{"compound": "wurtzstannite CZTS", "method": "r²SCAN50", "remark": "doubtful", "theoretical largest energy gap near the Fermi level [eV]": 3.960}
{"compound": "Cd1 Ge1 Na2 O4", "space_group": "I-4, tetragonal", "system": "neutral germanium vacancy, 40-atom cell, from the pure elements", "method": "SevenNet-l3i5+D3(BJ) (machine-learned potential)", "formation energy E_f [eV]": 11.13}